Calculated properties

crystal; space group; system; theory; remark; result; lab value
monoclinic RuCo₅; No. 10; under uniaxial strain of -0.5% in the [010] direction; DFT-PBE; -; net spin moment 1.39 μB/atom; -
orthorhombic ordered AlP₀.₇₅As₀.₂₅; No. 38; -; PET-OMat-S (machine-learned potential); -; lowest zone-centre optic mode frequency (negative when imaginary) 81.60 cm-1; -
monoclinic Ba₄FeNiO₈; No. 7; biaxial ε∥ = +2.25%, (001) plane; DFT-PBEsol; -; net spin moment 0.42 μB/atom; -
HgMg3S3Se; P3m1; -; PET-OMat-S (machine-learned potential); -; elastic stiffness coefficient c44 16.41 GPa; -
tetragonal TlIn₂P₃; No. 119; -; DFT (LDA); without LO-TO splitting; top zone-centre optical mode 322 cm-1; -
In2GaSb3; P3m1; -; DFT (LDA); -; bulk modulus B 49 GPa; -
tetragonal Fe₄RhCo₃; No. 123; P = 3 GPa; DFT-PBEsol; -; volume 11.4 A^3/atom; -
baddeleyite-type titania; No. 14; -; DFT-PBE; -; calculated lowest direct band-gap energy E_dir 2.370 eV; TiO2 (anatase, I41/amd): smallest direct gap = 3.5 eV
CuMnP; P4/nmm; +2.4% uniaxial strain along [100], other dimensions held; DFT-PBE; -; "average distance from each atom to its closest neighbor 2.317 Å; minimum first-shell coordination distance d_min of Mn 2.259 Å; maximum distance from Mn to its first-shell neighbors 2.259 Å"; -
orthorhombic silicon dioxide (SiO₂); No. 20; -; GLLB-SC; doubtful; hole effective mass (harmonic mean over directions) 2.833 mₑ; -
monoclinic Pd₃Ni₅; No. 6; biaxial ε∥ = -2.4%, (001) plane; DFT-PBEsol; -; net spin moment 0.53 μB/atom; -
Pb3ZrTi2O9; P4mm; +2.4% uniaxial strain along [001]; DFT-PBE; -; volume 14.7 A^3/atom; -
orthorhombic FeCoPdAu; No. 47; -; revPBE; -; "electronic DOS in a window of about ±0.2 eV centered on the Fermi energy 0.821 states/eV per atom; average vF 3.238 10⁵ m/s; near-EF spin polarization -66.69 %; largest single-site spin moment (m_max) 3.081 μ_B"; -
Nb2CN; R-3m; -0.5% biaxial strain in the (10-10) plane; DFT-PBEsol; -; "electronic DOS in a window of about ±0.2 eV centered on the Fermi energy 0.316 states/eV per atom; average vF 7.391 10⁵ m/s; energy relative to the unstrained structure 1.197 meV per atom; half-trace of the in-plane stress tensor (compression negative) -3.228 GPa"; -
ZnHg5Te6; P31m; -; PET-OMAD-S (machine-learned potential); -; volume 33.4 A^3/atom; -
Ga4TeSeS2; P3m1; -; PBE+D3(BJ); -; lowest zone-centre optic mode frequency (negative when imaginary) 19.67 cm-1; -
GeSi5N8; Pm; -; DFT-r2SCAN; -; volume 10.7 A^3/atom; -
orthorhombic barium dioxide (BaO₂); No. 62; P = 1.5 GPa; LAK; -; calculated band-gap energy 4.16 eV; -
orthorhombic Hf₃Ni₂Si₃; No. 63; -; DFT-PBEsol; -; electronic DOS in a window of about ±0.4 eV centered on the Fermi energy 0.485 states/eV per atom; -
orthorhombic Si₂GeO₆; No. 21; -; HSE06@PBE; -; calculated band-gap energy 6.36 eV; -
wurtzite GaSb; P63mc; -; DFT-r2SCAN; -; bulk modulus B 54 GPa; GaSb (4-coordinated, F-43m): bulk modulus = 56.1 GPa
trigonal Ag₂CoAl; No. 156; P = 2.5 GPa; DFT-PBEsol; -; "electronic DOS in a window of about ±0.2 eV centered on the Fermi energy 0.627 states/eV per atom; average vF 3.978 10⁵ m/s; near-EF spin polarization -35.68 %; largest single-site spin moment (m_max) 1.094 μ_B"; -
monoclinic Al₅PAs₂Sb₂; No. 8; under uniaxial strain of -2.4% in the [001] direction; DFT-PBE; -; calculated band-gap energy 1.01 eV; -
monoclinic InGaAl₂N₄; No. 8; under uniaxial strain of +1.2% in the [010] direction; SCAN; -; calculated lowest direct band-gap energy E_dir 2.327 eV; -